Simulation summary

Formula; Space group; Functional; Result
SrNi3Ir2; Cmcm; r2SCAN meta-GGA; "average Bader charge of Sr 1.41 e; average Bader charge of Ni 0.01 e; average Bader charge of Ir -0.71 e"
TaV3Ga2; C2/m; r2SCAN meta-GGA; "plasma frequency ωp 2.25 eV; Fermi velocity vF (rms) 2.35 ×10⁵ m/s; product of resistivity and mean free path 24.6 ×10⁻¹⁶ Ω m²; ωp,min 2.13 eV; maximum plasma frequency 2.35 eV; ρλ product along the best axis 23.1 ×10⁻¹⁶ Ω m²"
Pd6Ag5Ga; Immm; r2SCAN meta-GGA; "Pd 4d orbital occupancy per atom 9.5; mean energy of the filled palladium 4d states measured from the Fermi level -2.31 eV; Ag 4d orbital occupancy per atom 9.8; mean energy of the filled silver 4d states measured from the Fermi level -4.26 eV; Ga 4s orbital occupancy per atom 1.2; mean energy of the filled gallium 4s states measured from the Fermi level -6.93 eV"
CuAuS4; P2_1/m; r2SCAN meta-GGA; "avg. Bader vol. (Cu) 13.6 Å^3; avg. Bader vol. (Au) 20.5 Å^3; avg. Bader vol. (S) 20.8 Å^3"
NiSb3; Im-3; r2SCAN meta-GGA; ΔEf -0.13 eV per atom
HfTaCo4; F-43m; r2SCAN meta-GGA; "imaginary dielectric function ε2 (interband only) at 0.5 eV 71; imaginary dielectric function ε2 (interband only) at 0.75 eV 63; imaginary dielectric function ε2 (interband only) at 1 eV 52; imaginary dielectric function ε2 (interband only) at 1.25 eV 48; imaginary dielectric function ε2 (interband only) at 1.5 eV 38; imaginary dielectric function ε2 (interband only) at 2 eV 32"
Ta2Ni3Rh3; Pmmm; r2SCAN meta-GGA; "average Bader charge of Ta 1.49 e; average Bader charge of Ni -0.28 e; average Bader charge of Rh -0.72 e"
Cs3Zr2Cl9; P63/mmc; r²SCAN+rVV10; "average Bader charge of Cs 0.88 e; average Bader charge of Zr 1.98 e; average Bader charge of Cl -0.73 e"